Calculated properties

La2Pt4InSi3 (P-4m2) | r2SCAN | quadrupole coupling size (In): 177 MHz | highest NQR line (In): 29.5 MHz
CoAsP (P21/c) | r2SCAN | quadrupole coupling size (As): 65.1 MHz | highest NQR line (As): 33.4 MHz | field gradient Vzz (P): -6.88 ×10²¹ V/m² | field gradient's asymmetry (P): 0.35
C$_{12}$H$_{15}$NOS (P$\bar{1}$, no. 2) | r²SCAN+rVV10 | quadrupole coupling size (N): 3.14 MHz | highest NQR line (N): 2.84 MHz | field gradient Vzz (S): -23.2 ×10²¹ V/m² | field gradient's asymmetry (S): 0.78 | quadrupole coupling size (S): 38.9 MHz | highest NQR line (S): 21.3 MHz
ScCsCl$_3$ (P6$_3$/mmc, no. 194) | r²SCAN+rVV10 | quadrupole coupling size (Sc): 25.9 MHz | highest NQR line (Sc): 5.55 MHz | field gradient Vzz (Cl): -2.38 ×10²¹ V/m² | field gradient's asymmetry (Cl): 0.80 | quadrupole coupling size (Cl): 4.71 MHz | highest NQR line (Cl): 2.59 MHz
Sn$_8$Co$_2$Sr (Cccm, no. 66) | r2SCAN | quadrupole coupling size (Co): 19.5 MHz | highest NQR line (Co): 4.15 MHz
WCrInO$_6$ (P$\bar{3}$1c, no. 163) | r²SCAN+U | quadrupole coupling size (Cr): 1.08 MHz | highest NQR line (Cr): 0.539 MHz | field gradient Vzz (W): 9.12 ×10²¹ V/m² | field gradient's asymmetry (W): 0.00 | field gradient Vzz (O): -4.68 ×10²¹ V/m² | field gradient's asymmetry (O): 0.92
Ga$_4$PtPd$_2$Ba (R$\bar{3}$m, no. 166) | r2SCAN | quadrupole coupling size (Pd): 19.4 MHz | highest NQR line (Pd): 5.82 MHz
HfSc$_2$Te$_4$ (C2/m, no. 12) | r²SCAN+rVV10 | quadrupole coupling size (Hf): 1507 MHz | highest NQR line (Hf): 299 MHz
Ga4As3P (P-43m) | r2SCAN | quadrupole coupling size (As): 8.99 MHz | highest NQR line (As): 4.50 MHz | field gradient Vzz (P): 0.00 ×10²¹ V/m²
Co(OH)2 (C2/m) | r²SCAN+U+rVV10 | quadrupole coupling size (O): 7.14 MHz | highest NQR line (O): 2.14 MHz | field gradient Vzz (H): 4.26 ×10²¹ V/m² | field gradient's asymmetry (H): 0.00 | quadrupole coupling size (H): 0.295 MHz | highest NQR line (H): 0.221 MHz
SnPdSr (C2/m, no. 12) | r2SCAN | quadrupole coupling size (Pd): 211 MHz | highest NQR line (Pd): 60.6 MHz | field gradient Vzz (Sn): 15.7 ×10²¹ V/m² | field gradient's asymmetry (Sn): 0.96
Ru$_3$Hf$_3$SiP$_2$ (P$\bar{6}$2m, no. 189) | r2SCAN | quadrupole coupling size (Ru): 49.8 MHz | highest NQR line (Ru): 14.5 MHz | field gradient Vzz (Si): -2.93 ×10²¹ V/m² | field gradient's asymmetry (Si): 0.00 | field gradient Vzz (P): -1.77 ×10²¹ V/m² | field gradient's asymmetry (P): 0.00
Ni$_4$La$_2$Ge$_3$Sb (P$\bar{4}$m2, no. 115) | r2SCAN | quadrupole coupling size (Sb): 266 MHz | highest NQR line (Sb): 79.7 MHz
Hf$_2$NiLaN$_4$ (Cmcm, no. 63) | r2SCAN | quadrupole coupling size (Ni): 15.8 MHz | highest NQR line (Ni): 8.14 MHz | field gradient Vzz (Hf): 6.78 ×10²¹ V/m² | field gradient's asymmetry (Hf): 0.67 | quadrupole coupling size (Hf): 552 MHz | highest NQR line (Hf): 113 MHz
GaTa$_4$Ge (P4/mcc, no. 124) | r2SCAN | quadrupole coupling size (Ga): 30.3 MHz | highest NQR line (Ga): 15.1 MHz | field gradient Vzz (Ge): 12.2 ×10²¹ V/m² | field gradient's asymmetry (Ge): 0.00 | quadrupole coupling size (Ge): 57.9 MHz | highest NQR line (Ge): 9.66 MHz
PtMg$_2$SrGe (I4mm, no. 107) | r2SCAN | quadrupole coupling size (Mg): 4.31 MHz | highest NQR line (Mg): 1.23 MHz | field gradient Vzz (Ge): 4.42 ×10²¹ V/m² | field gradient's asymmetry (Ge): 0.00 | quadrupole coupling size (Ge): 21.0 MHz | highest NQR line (Ge): 3.49 MHz
In$_4$PdLa (Cmcm, no. 63) | r2SCAN | quadrupole coupling size (Pd): 24.3 MHz | highest NQR line (Pd): 6.92 MHz
Cu$_3$RuSr$_2$Ge$_4$ (P$\bar{4}$m2, no. 115) | r2SCAN | quadrupole coupling size (Ru): 46.7 MHz | highest NQR line (Ru): 14.0 MHz
GaAuSr (P$\bar{6}$m2, no. 187) | r2SCAN | quadrupole coupling size (Ga): 38.4 MHz | highest NQR line (Ga): 19.2 MHz
CsNaThO3 (P21/m) | r2SCAN | quadrupole coupling size (Na): 5.27 MHz | highest NQR line (Na): 2.78 MHz | field gradient Vzz (Th): 60.0 ×10²¹ V/m² | field gradient's asymmetry (Th): 0.39 | quadrupole coupling size (Th): 4511 MHz | highest NQR line (Th): 1316 MHz
C$_{15}$H$_{11}$I$_2$MnN$_3$ (C2/c, no. 15) | r²SCAN+rVV10 | quadrupole coupling size (I): 338 MHz | highest NQR line (I): 100 MHz
Sc2ZrRh5Ge2 (P4/mbm) | r2SCAN | quadrupole coupling size (Zr): 7.65 MHz | highest NQR line (Zr): 2.30 MHz | field gradient Vzz (Ge): -3.79 ×10²¹ V/m² | field gradient's asymmetry (Ge): 0.24 | quadrupole coupling size (Ge): 18.0 MHz | highest NQR line (Ge): 2.98 MHz
Ga$_2$Au$_6$Cu (C2/m, no. 12) | r2SCAN | quadrupole coupling size (Ga): 15.5 MHz | highest NQR line (Ga): 8.53 MHz
AuTiB (Cmcm, no. 63) | r2SCAN | quadrupole coupling size (B): 0.505 MHz | highest NQR line (B): 0.269 MHz
InMgRbBr$_6$ (P$\bar{3}$1c, no. 163) | r²SCAN+rVV10 | quadrupole coupling size (Mg): 0.038 MHz | highest NQR line (Mg): 0.011 MHz | field gradient Vzz (In): -0.148 ×10²¹ V/m² | field gradient's asymmetry (In): 0.00 | quadrupole coupling size (In): 2.76 MHz | highest NQR line (In): 0.460 MHz
MnCo2ZnC (P4/mmm, #123) | r2SCAN | quadrupole coupling size (Co): 81.1 MHz | highest NQR line (Co): 17.2 MHz | field gradient Vzz (Zn): 0.48 ×10²¹ V/m² | field gradient's asymmetry (Zn): 0.00 | quadrupole coupling size (Zn): 1.40 MHz | highest NQR line (Zn): 0.420 MHz
CrTaO$_4$ (chromium tantalate) (P2/c, no. 13) | r²SCAN+U | quadrupole coupling size (Ta): 1266 MHz | highest NQR line (Ta): 269 MHz
Zn$_2$Co$_2$Cr (I4/mmm, no. 139) | r2SCAN | quadrupole coupling size (Co): 21.5 MHz | highest NQR line (Co): 4.61 MHz | field gradient Vzz (Zn): -1.16 ×10²¹ V/m² | field gradient's asymmetry (Zn): 0.00 | quadrupole coupling size (Zn): 3.41 MHz | highest NQR line (Zn): 1.02 MHz
Ir$_3$NiSc$_2$ (R$\bar{3}$m, no. 166) | r2SCAN | quadrupole coupling size (Ni): 3.77 MHz | highest NQR line (Ni): 1.89 MHz
AuLaBaTeS$_2$ (Cmcm, no. 63) | r²SCAN+rVV10 | quadrupole coupling size (S): 15.3 MHz | highest NQR line (S): 7.66 MHz
IrCr$_3$Hf$_2$ (P6$_3$/mmc, no. 194) | r2SCAN | quadrupole coupling size (Cr): 4.67 MHz | highest NQR line (Cr): 2.52 MHz
AuSbAs (P213) | r2SCAN | quadrupole coupling size (As): 11.8 MHz | highest NQR line (As): 5.90 MHz